Computed values

r2SCAN predicts that the (010) facet of Ca2SiS4 [Fddd] (11.9 Å thick) has an ionization potential (IP) of 6.17 eV.